{"formula": "C16H11N2OP", "sg": "P-1", "xc": "HSE", "calculated bandgap [eV]": 3.94}
{"formula": "Na4Ge2Se5", "sg": "P-1, No. 2", "xc": "HSE", "calculated bandgap [eV]": 2.71}
{"formula": "Ca3Sr6Ba2", "sg": "Immm, No. 71", "xc": "r²SCAN", "calculated bandgap [eV]": 0.00}
{"formula": "Zn2La2Ca", "sg": "P4/mbm, No. 127", "xc": "r²SCAN", "calculated bandgap [eV]": 0.00}
{"formula": "InBF4", "sg": "Pmn21, No. 31", "xc": "HSE", "calculated bandgap [eV]": 5.36}
{"formula": "Lu2PbS4", "sg": "Pnma, No. 62", "xc": "HSE", "calculated bandgap [eV]": 2.85}
{"formula": "ScBa2Cl7", "sg": "P21/c, No. 14", "xc": "r2SCAN+rVV10", "calculated bandgap [eV]": 4.01}
{"formula": "CeLi2K2S4", "sg": "C2/m, No. 12", "xc": "HSE", "calculated bandgap [eV]": 2.21}
{"formula": "In2Ca8SiN4", "sg": "Ibam, No. 72", "xc": "HSE", "calculated bandgap [eV]": 0.44}
{"formula": "alpha-AlCaF5", "xc": "GW (G0W0 from r2SCAN)", "calculated bandgap [eV]": 12.40}
{"formula": "Lu2Ba2O5", "sg": "P4/mmm, No. 123", "xc": "GW (G0W0 from r2SCAN)", "calculated bandgap [eV]": 3.80}
{"formula": "Cd4KSbP2", "sg": "R-3m, No. 166", "xc": "HSE", "calculated bandgap [eV]": 0.40}